DFT results

W at the coincidence interface of Rh(111) with N-terminated TiN(111), most stable site, one solute atom per 1.00 nm², matched at 16:13 surface cells, rotated by 13.9°, TiN strained by -0.4% and -0.4% by r2SCAN (remark: an idealized interface, with no sites tried inside the TiN) => shortest W-Rh distance from the solute 2.63 Å, Bader charge of the W solute 1.22 e, atomic magnetic moment of the W solute, Hirshfeld partitioning 0.00 μ_B, V_Vor(W solute) 13.4 Å^3